Computed values

Crystal & Functional & Remark & Energy of substitutional Mg relative to the lowest-energy Mg configuration there [eV] & Energy of the Mg_Rh–V_Rh pair relative to the most stable Mg state there [eV] \\
\hline
Mg diffusion in the fcc Rh matrix, away from grain boundaries & DFT (r2SCAN) & this method missed its lab check & 0.00 & 1.74 \\